DFT results

According to DFT-HSE06, the (001) face of monoclinic Tl2Hg3S4 (space group C2/c, no. 15) (outermost layer Tl, subsurface S, from the bulk band edges) has an electron affinity of 3.14 eV.
According to RPA+ on HSE06's orbitals, Co interstitial migration in zinc blende BAs (q = +1, unpaired electrons: 2) (remark: this method missed its lab check) has a 3D migration barrier of 1.96 eV.
At the r2SCAN+rVV10 level, Ca2AgSi (space group R3m) shows an exfoliation energy (E_exf) of 50.1 meV Å⁻², an exfoliation energy per atom of 206 meV atom⁻¹, a monolayer density of states at the Fermi level of 0.58 per eV per atom, a work function W of the 2D sheet of 2.82 eV and a net magnetisation M of the isolated layer of 0.45 μB per formula unit.
At the r2SCAN+rVV10 level, the (20-1) face of monoclinic Mn2TaSe6 (space group C2/m, no. 12) (outermost layer 2 Se, subsurface Se) shows a cleavage energy of 23.1 meV Å⁻² and a directionally averaged tensile surface stress of 0.1 N/m.